{"formula": "MoN", "sg": "No. 62", "case": "Ni impurity, rich limits set by the pure elements or spontaneous vacancies, ignoring other compounds", "xc": "PBEsol on r2SCAN geometries", "remark": "the same calculation in r2SCAN missed its lab check; the perfect host can distort, which makes this less sure; this route is in doubt", "equilibrium Ea for Mo-vacancy-assisted diffusion from the ground-state site, Mo-rich [eV]": 3.26, "equilibrium Ea for Mo-vacancy-assisted diffusion from the ground-state site, N-rich [eV]": 2.19}
{"formula": "Mo2N", "sg": "I41/amd", "case": "dissolved Co, rich limits set by the pure elements or spontaneous vacancies, ignoring other compounds", "xc": "optB86b-vdW on r2SCAN geometries", "remark": "the same calculation in r2SCAN missed its lab check; the host's order may not be its lowest; the perfect host can distort, which makes this less sure; may not be converged with the cell's size; this route is in doubt", "equilibrium Ea for Mo-vacancy-assisted diffusion from the ground-state site, Mo-rich [eV]": 2.79, "equilibrium Ea for Mo-vacancy-assisted diffusion from the ground-state site, N-rich [eV]": 2.54}
{"formula": "Mo2C", "sg": "Pbcn", "case": "dissolved Co, rich limits set by the pure elements or spontaneous vacancies, ignoring other compounds", "xc": "RPBE on r2SCAN geometries", "remark": "the same calculation in r2SCAN missed its lab check; this route is in doubt", "equilibrium Ea for Mo-vacancy-assisted diffusion from the ground-state site, Mo-rich [eV]": 4.72, "equilibrium Ea for Mo-vacancy-assisted diffusion from the ground-state site, C-rich [eV]": 4.45}
{"formula": "MoSi2", "sg": "I4/mmm", "case": "dissolved Ti, rich limits set by the pure elements or spontaneous vacancies, ignoring other compounds", "xc": "r²SCAN", "remark": "this method missed its lab check; may not be converged with the cell's size; this route is in doubt", "equilibrium Ea for Mo-vacancy-assisted diffusion from the ground-state site, Mo-rich [eV]": 10.43, "equilibrium Ea for Mo-vacancy-assisted diffusion from the ground-state site, Si-rich [eV]": 8.73}